Computed values

Formula	Symmetry	Case	Method	Remark	Result
C15 NbCo2	Fd-3m	-3.6% uniaxial strain along [111]	DFT-PBEsol	doubtful: the average over energy may be far from the value at the Fermi level itself, and can even change the other way	density of states within about 0.2 eV of the Fermi level 1.550 states/eV per atom
hexagonal tungsten carbide	P-6m2, #187	-3% uniaxial strain parallel to [11-20]	LAK	-	density of states within about 0.2 eV of the Fermi level 0.111 states/eV per atom
Cu$_{5}$Ni	R32, #155	-	optB88-vdW	-	density of states within about 0.2 eV of the Fermi level 0.408 states/eV per atom
Ir4Ni5Pt	Amm2	-	DFT-r2SCAN	-	density of states within about 0.2 eV of the Fermi level 1.170 states/eV per atom; spin polarisation near the Fermi level -16.32 %; largest spin moment on one atom 0.750 μB
Hf4InGa	Cmmm	+2.4% uniaxial strain along [010], other dimensions held	SCAN+rVV10	-	density of states within about 0.2 eV of the Fermi level 0.382 states/eV per atom
Mn$_{2}$NRh	P-6m2, #187	-	BLYP	-	density of states within about 0.2 eV of the Fermi level 1.197 states/eV per atom; mean Fermi velocity 2.651 10⁵ m/s
Co$_{5}$MnPt$_{4}$	P4/m, #83	-	DFT (LDA)	-	density of states within about 0.2 eV of the Fermi level 1.603 states/eV per atom; spin polarisation near the Fermi level -16.92 %; largest spin moment on one atom 2.521 μB
3R-tantalum disulfide	-	-0.5% uniaxial strain parallel to [1-100]	vdW-DF-C09	-	density of states within about 0.2 eV of the Fermi level 0.779 states/eV per atom; mean Fermi velocity 2.619 10⁵ m/s
VCo2	Immm	on the lattice of VPt2	DFT-r2SCAN	doubtful	density of states within about 0.2 eV of the Fermi level 0.922 states/eV per atom; mean Fermi velocity 3.000 10⁵ m/s; spin polarisation near the Fermi level -33.49 %; shear modulus (Hill average) 52.77 GPa; Young's modulus (Hill average) 111.2 GPa; largest spin moment on one atom 1.868 μB
As$_{2}$Cd$_{2}$PbSb$_{2}$Sn	P1, #1	-	OFR2	-	density of states within about 0.2 eV of the Fermi level 0.051 states/eV per atom
B$_{4}$Ta$_{3}$	Immm, #71	[100]–[001] shear strain: +4.5%	optB88-vdW	-	density of states within about 0.2 eV of the Fermi level 0.259 states/eV per atom
AlCu$_{2}$Ti	P6$_{3}$/mmc, #194	ε$_{biax}$ = -0.75% in the (0001) plane	DFT-PBEsol	-	density of states within about 0.2 eV of the Fermi level 0.440 states/eV per atom; energy relative to the unstrained cell 1.825 meV/atom; mean in-plane stress, positive in tension -2.457 GPa
Ni$_{5}$Ru	Amm2, #38	-	DFT-HSE06	-	density of states within about 0.2 eV of the Fermi level 0.335 states/eV per atom; spin polarisation near the Fermi level -27.22 %; largest spin moment on one atom 1.718 μB
GeMnSe$_{4}$	C2/m, #12	-	r2SCAN+rVV10	-	density of states within about 0.2 eV of the Fermi level 0.219 states/eV per atom; spin polarisation near the Fermi level 18.09 %; shear modulus (Hill average) 19.19 GPa; Young's modulus (Hill average) 48.98 GPa; largest spin moment on one atom 3.259 μB; Poisson's ratio (Hill average) 0.276
VRh2	I4/mmm	on the lattice of CrRh2	TM	-	density of states within about 0.2 eV of the Fermi level 1.099 states/eV per atom; mean Fermi velocity 4.166 10⁵ m/s
A15 niobium	-	-	DFT-PBEsol	-	density of states within about 0.2 eV of the Fermi level 1.442 states/eV per atom
Pt$_{7}$V	Fm-3m, #225	at 4 GPa	DFT (LDA)	-	density of states within about 0.2 eV of the Fermi level 1.427 states/eV per atom; spin polarisation near the Fermi level 26.24 %; largest spin moment on one atom 1.014 μB
AsAuCa	P-6m2, #187	-	DFT-PBEsol	-	density of states within about 0.2 eV of the Fermi level 0.293 states/eV per atom; mean Fermi velocity 4.618 10⁵ m/s
AlIrMgRh	F-43m, #216	ε$_{biax}$ = +3% in the (001) plane	DFT-PBEsol	-	density of states within about 0.2 eV of the Fermi level 0.289 states/eV per atom; mean Fermi velocity 8.552 10⁵ m/s; energy relative to the unstrained cell 25.11 meV/atom; mean in-plane stress, positive in tension 9.480 GPa
Pd$_{3}$Sc$_{2}$Y	P4/mmm, #123	ε$_{biax}$ = -0.8% in the (001) plane	WC	-	density of states within about 0.2 eV of the Fermi level 0.681 states/eV per atom
Co$_{2}$Fe$_{5}$Ni	Cmm2, #35	+2% uniaxial strain parallel to [100]	DFT (LDA)	-	density of states within about 0.2 eV of the Fermi level 1.242 states/eV per atom; spin polarisation near the Fermi level -30.23 %; largest spin moment on one atom 2.362 μB
Mo6AlSi	P4/mmm	-	PBEsol+SOC	-	density of states within about 0.2 eV of the Fermi level 0.856 states/eV per atom
FeInLa$_{2}$	P4/mmm, #123	-	DFT-r2SCAN	doubtful: it relaxed to a cell whose proportions differ from the given one's by over 8%	density of states within about 0.2 eV of the Fermi level 1.085 states/eV per atom; mean Fermi velocity 2.641 10⁵ m/s; spin polarisation near the Fermi level -51.56 %; largest spin moment on one atom 2.851 μB
MgPd$_{2}$Ta	Cmmm, #65	at the lattice parameters of MgZrPd$_{2}$	DFT-r2SCAN	-	density of states within about 0.2 eV of the Fermi level 0.705 states/eV per atom
Ag$_{2}$Ga$_{2}$ScSr	P-3m1, #164	-	r2SCAN-L	-	density of states within about 0.2 eV of the Fermi level 0.510 states/eV per atom
Ag$_{3}$CoSc$_{4}$	P4/mmm, #123	-	LDA+SOC	-	density of states within about 0.2 eV of the Fermi level 0.921 states/eV per atom; largest spin moment on one atom 0.001 μB
ordered Hf$_{0.5}$Zr$_{0.5}$Fe$_{2}$	F-43m, #216	+2% uniaxial strain parallel to [001]	DFT (LDA)	-	density of states within about 0.2 eV of the Fermi level 1.373 states/eV per atom; spin polarisation near the Fermi level -18.20 %; largest spin moment on one atom 1.272 μB; magnetocrystalline anisotropy (positive for an easy axis) 0.034 meV/atom; magnetocrystalline anisotropy per volume (positive for an easy axis) 0.414 MJ/m³; orbital moment of the most magnetic element 0.063 μB
CrSe$_{4}$Zr	P2/m, #10	-	LDA (VWN)	-	density of states within about 0.2 eV of the Fermi level 0.443 states/eV per atom; spin polarisation near the Fermi level 63.10 %; largest spin moment on one atom 2.426 μB
Fe$_{2}$Lu$_{2}$O$_{3}$Se$_{2}$	I4/mmm, #139	-	DFT-r2SCAN	-	density of states within about 0.2 eV of the Fermi level 0.236 states/eV per atom; spin polarisation near the Fermi level -99.25 %; largest spin moment on one atom 3.225 μB
CaCuGa$_{2}$Pd	I-4m2, #119	-	SCAN	-	density of states within about 0.2 eV of the Fermi level 0.411 states/eV per atom
MnAuNiAl	Pmmm	on the lattice of MnRhNiAl	DFT-r2SCAN	-	density of states within about 0.2 eV of the Fermi level 0.454 states/eV per atom; mean Fermi velocity 5.786 10⁵ m/s; spin polarisation near the Fermi level -26.39 %; largest spin moment on one atom 3.873 μB; orbital moment of the most magnetic element 0.007 μB
CuMn$_{4}$V$_{5}$	P4/mmm, #123	at the lattice parameters of Ti$_{5}$Mn$_{4}$Cu	DFT-r2SCAN	-	density of states within about 0.2 eV of the Fermi level 0.606 states/eV per atom